First-principles data

r²SCAN+D4 predicts that Ti2(OH)2C (0001) (R-3m) has a work function of 1.94 eV.
r²SCAN predicts that GeIn4S3 (100) (I4/mmm) has a work function of 4.21 eV.
r²SCAN gives BMnPt (010) (Cmcm) a work function of 4.29 eV.
r²SCAN+rVV10 predicts that CsSc3Te4 (0001) (P-3m1) has a work function of 1.89 eV.
r²SCAN predicts that the (110) surface of Ti2Pd2Pt (Cmcm) has a work function of 3.89 eV.
r²SCAN+rVV10 predicts that Hf2LiS4 (310) (Fd-3m) has a work function of 4.22 eV.
r²SCAN gives the (110) surface of CrSi2 (I4/mmm) (no spin) a work function of 4.16 eV. Experiment gives CrSi2 (P6222) a work function of 3.7 eV.
r²SCAN predicts that Ba2H6Rh (111) (Fm-3m) has a work function of 1.01 eV.
PBEsol gives Al2NiRh (331) (Fm-3m) (no spin) a work function of 4.69 eV.
r²SCAN gives the (201) surface of FeSi (C2/m) a work function of 4.24 eV.
r²SCAN predicts that CoFeMn (104) (P2_1/m) has a work function of 3.70 eV.
r²SCAN predicts that Hf2N5Sc2Sr (001) (C2/m) has a work function of 2.25 eV.
r²SCAN predicts that HgNbTa2 (001) (P4/nmm) has a work function of 4.44 eV.
r²SCAN gives the (001) surface of Ta5Ag (C2/m) a work function of 4.31 eV.
r²SCAN predicts that the (02-21) surface of Hg (R-3m) has a work function of 4.32 eV. Experiment gives Hg (solid, R-3m) a work function of 4.49 eV.
r²SCAN predicts that Fe2Ga (110) (I4/mmm) has a work function of 4.68 eV.
PBEsol gives the (10-11) surface of Ni2TaSi (P63/mmc) (no spin) a work function of 4.78 eV.
r²SCAN gives the (10-18) surface of Hf2Zr5B4N4 (P63/mmc) a work function of 3.91 eV.
r²SCAN predicts that GaNiSc2 (331) (Fm-3m) has a work function of 3.45 eV.
r²SCAN gives Bi2GaHf4N2 (0001) (P6_3/mmc) a work function of 3.68 eV.
r²SCAN predicts that As2MnRbZn (010) (Cccm) has a work function of 1.72 eV.
r²SCAN gives Ga2Ge3TeZr3 (001) (Pmmn) a work function of 4.73 eV.
r²SCAN predicts that Pt5Sn2 (001) (P4/mmm) has a work function of 4.95 eV.
r²SCAN gives BiC2TaTi2 (0001) (P6_3/mmc) a work function of 4.79 eV.
r²SCAN gives CoGa6Sr (102) (P4/mmm) (no spin) a work function of 4.11 eV.
PBEsol predicts that the (102) surface of La3CTe (Pnma) has a work function of 2.96 eV.
r²SCAN predicts that Rh2TeZn (112) (I4/mmm) has a work function of 4.50 eV.
r²SCAN predicts that RhSe3Y4 (221) (Cmcm) has a work function of 3.08 eV.
r²SCAN+rVV10 predicts that CsN4O2Pa3 (001) (P2_1/m) has a work function of 1.50 eV.
r²SCAN predicts that the (010) surface of NaTlCu12Al16Th2O48 (Cmmm) has a work function of 4.37 eV.
r²SCAN predicts that GeIn2Ni2 (11-21) (P-3m1) (no spin) has a work function of 4.39 eV.
PBEsol gives the (100) surface of Sc3RuC4 (Immm) a work function of 3.55 eV.